Simulation summary

CoNiSi4 in P4/mmm, (101) surface, 12.4 Å film | PBE | surface energy 1.3 J/m2
NiAs-type SnPt, neutral vacant platinum site, supercell of 32 atoms | PBE | density of states within about 0.4 eV of the Fermi level 0.408 states/eV per atom
D023 Al3Hf | r²SCAN+rVV10 | density of states within about 0.2 eV of the Fermi level 0.277 states/eV per atom
Bi5GaIn4 in I-4m2, (100) face, 7.2 Å thick | WC | electron affinity 4.0 eV
Mo2W2Se6TeS, atomically thin sheet | optB86b-vdW (remark: doubtful: it includes the strain energy of another functional's geometry) | energy of formation -0.5 eV/atom
Al3GaIn2P3As3 in Cm, (010) face, 6.1 Å thick | WC | electron affinity 4.6 eV
TiSi in Cmmm, hafnium incorporated on the titanium sublattice, doped with 25% hafnium | TPSS | density of states within about 0.4 eV of the Fermi level 0.610 states/eV per atom
chalcopyrite CdSiAs2 | PBE+D3 | energy of formation -0.1 eV/atom; vs observed: formation enthalpy = -74.5 kJ/mol